DFT results

With r2SCAN-D4/SMD//B3LYP-D4, we obtain for the reaction H2O2 + SiH(GeH3)(SiH3)2 → H2O + SiH(GeH3)(SiH3)(OSiH3) in aqueous solution (in pure water, 1 M undissociated molecules, continuum solvation only) (remark: checked against only a few measurements) a free energy of reaction ΔGr (T = 25 °C) of -466.4 kJ/mol.
With B2GP-PLYP-D3(BJ)//ωB97X-D3(BJ), we obtain for the gas-phase dissociative ionization e⁻ + TiCl4(SMe2) → TiCl4 + Me2S⁺ + 2 e⁻ (remark: not checked against measurements) a thermochemical threshold at 0 K of 9.12 eV.
With transition-state theory on ωB97M-V//r2SCAN+rVV10, we obtain for HfCl4 adsorbed on a full inhibitor layer of pyrrole (bound by pyrrole + OH* → C4H4N* + H2O; 3.3 per nm²) on a-HfO2 (6.7 OH/nm²) (1.19 nm² supercell, gas pressure 10 Pa) (remark: not checked against measurements; one patch of a glass that a learned potential made; with estimated vibrations) a log10 of the fractional coverage of physisorbed or chemisorbed intact molecules in equilibrium with the gas at 250 °C, not counting reactions of -4.3.
Calculations on Ge-Ge bond cleavage in GeHF2-GeH3 (a cluster model of germanium) by HF2⁻ in aqueous solution (3 extra explicit H2O, [etchant] = 1 M, associative pathway) with ωB97M-V/C-PCM//B3LYP-D4 (remark: this method missed its lab check; in ωB97M-V/SMD it lies below a neighboring minimum, so is no barrier from that side) yield a G(TS2) − G(separated reactants) at 25 °C (TS2: Ge–F formation + 2 H transfers) of 56.4 kJ/mol.
Calculations on the reaction Ru(tmm)(CO)3 → Ru(tmm)(CO)2* + CO (Ru(tmm)(CO)3 = tricarbonyl(trimethylenemethane)ruthenium) at a full inhibitor layer of acetylacetone (enol) (bound by Hacac + NH2* → C5H7O2* + NH3; 3.4 per nm²), less one molecule per cell, on amorphous Si3N4 with 4.3 NH2 and 4.3 NH per 100 Å² of surface (1.16 nm² supercell, gas pressure 10 Pa) with transition-state theory on rev-vdW-DF2//r2SCAN+rVV10 (remark: not checked against measurements; from a constrained structure, not a true saddle; its edge-sharing tetrahedra may be unusually reactive; one patch of a glass that a learned potential made; the slab has a lower form; with estimated vibrations) yield a lg(r_net / s⁻¹) per site, competing pathways excluded, T = 150 °C of -17.0, a lg(r_net / s⁻¹) per site, competing pathways excluded, T = 250 °C of -13.7 and a lg(r_net / s⁻¹) per site, competing pathways excluded, T = 350 °C of -11.5.
Calculations on La3Ni4Ga2 (C2/m) (r2SCAN structure, axes b < c < a) with LAK yield a vF (Fermi-surface average) of 2.99 ×10⁵ m/s.
With HSE06 on r2SCAN geometries, we obtain for an O atom (bonded to 4 Ga; 2.85 Å from the defect) at an O vacancy holding two H (charge +2; as one H on metal and a hydroxyl; the missing O was bonded to 1 In and 3 Ga; nearest metals Ga at 1.9 Å, Ga at 2.2 Å, Ga at 2.3 Å, In at 2.5 Å and Ga at 3.6 Å) in amorphous In-Ga oxide (In:Ga = 1:5) (remark: such values missed their lab check; a learned potential made the glass) an electric quadrupole coupling constant C_Q of the O-17 nucleus of -4.40 MHz.
With ωB97M-V/SMD//B3LYP-D4 with 12 explicit outer waters, we obtain for the formation of [Ce(C2O4)2(H2O)4]⁻ from [Ce(C2O4)(H2O)6]⁺ and C2O4²⁻ in aqueous solution with release of 2 H2O (ligand, in any protonation state: oxalate) (remark: this method missed its lab check; the method's mean absolute error on like measurements is 1.8 log units) a log K for binding at 25 °C of 3.4 and a ΔrG° at 25 °C of -19.3 kJ/mol.
With ωB97M-V//r2SCAN+rVV10, we obtain for the reaction [C7H5O2]* + Ru(tmm)(CO)3 → [C7H5O2]Ru(tmm)(CO)2* + CO (Ru(tmm)(CO)3 = tricarbonyl(trimethylenemethane)ruthenium) at a full inhibitor layer of benzoic acid (bound by PhCOOH + OH* → C7H5O2* + H2O; 0.7 per nm²) on methylated amorphous SiO2 with 2.8 Si-CH3/nm² and 1.4 OH/nm² (model of SiOCH) (1.45 nm² supercell) (remark: not checked against measurements; one patch of a glass that a learned potential made; the slab may have a lower form) a ΔEr for forming the adsorbed products from the non-interacting reactants of 0.80 eV and an energy of the separated products relative to the separated reactants of 0.81 eV.
Calculations on the gas-phase reaction Ti(NiPr2)(OMe)3 → TiH(OMe)3 + iPrN=CMe2 with PBE0-D3(BJ) (remark: not checked against measurements) yield a ΔH^‡(298 K), single step of 176.1 kJ/mol and a Δ‡S (one step, 298 K, 1 bar) of -24 J/(mol K).
Calculations on a perovskite BaTiO3 supercell of 8 formula units with 1 Ti replaced by Y and another 1 by Ta (zero-stress geometry with Cm symmetry, lowest-energy atomic arrangement found, axes chosen so that apc ≤ bpc ≤ cpc) with LDA (remark: not checked against measurements; the cell is polar, so this may be a frozen ferroelectric's response; includes local shifts around the defects) yield an ionic polarisation (point-charge model, formal valences) of 22.5 μC/cm2.
With r2SCAN+rVV10, we obtain for initially bare Ir(111), after adsorbing 11.8 I per nm² (0.76 nm² cell) (remark: a rebuilt layer, which a real surface needn't reach) a mean QTAIM (Bader) atomic charge of added I bonded to 1 Ir of -0.23 e and a mean I-Ir bond length for added I bonded to 1 Ir of 2.683 Å.